Computed values

gaseous Co(OAc)3 / PBE0-D3(BJ) / energy of the quintet relative to the singlet: 34.5 kJ/mol / singlet → triplet spin-state energy ΔE: 38.1 kJ/mol